First-principles data

LaRuGa₂ (Cmcm); r2SCAN; formation energy -0.59 eV atom⁻¹
SrGeTeO₆ (P312); r2SCAN+rVV10; rigidity modulus 58 GPa; Young's modulus 148 GPa
tin(IV) sulfide (SnS₂) (Fd-3m), substitutional Y impurity at the Sn site (Y_Sn); the study of a defect (r2SCAN, against HSE06's band edges); formation energy of the defect with the Fermi level at mid-gap, under growth conditions that favour it 1.30 eV
Nb5Si4 (P41212), (101) surface; r2SCAN; γ_surf 1.95 J m-2
VCo₄Ga₃ (I4/mmm); r2SCAN; average energy of a set of vacancies 0.89 eV
Zn₁₂ZrTi₂₃O₆₀ (Cm); r2SCAN; V/N 13.3 Å^3/atom
Er₂FeOs₃ (P6₃/mmc); r2SCAN; V/N 17.2 Å^3/atom
2H-CuAlO2 (P63/mmc), (10-10) surface; r2SCAN; E_vac − E_CBM (semilocal DFT) 3.00 eV; ionisation potential from a semi-local functional 5.26 eV
Cu₂VO₃(PO₄) (Cc); r2SCAN+U+rVV10; formation energy -1.83 eV atom⁻¹
NaLi₂AsO₄ (Pmn2₁); r2SCAN+rVV10; electron density-of-states effective mass 0.52 m_0; density of states effective mass of holes mdh 4.77 m_0; minimum CB to CB+1 separation ΔE_min around the CBM 1.97 eV; m*e along the lightest axis 0.51 m_0; effective electron mass mn* in the direction of largest mass 0.55 m_0; energy separation between the CBM and the opposite-spin conduction band edge 0.00 eV
Zr₂Ta₃Si₄ (Pnma); r2SCAN; density 9.36 g/cm³; formation energy with respect to competing phases 13 meV atom⁻¹; E_coh 6.84 eV atom⁻¹; electronic DOS g(EF) 0.34 per eV per atom
CaPb₁₅Tm₈Sb₈O₄₈ (P1); r2SCANh (remark: 4f levels left out); computed E_gap with SO coupling 3.78 eV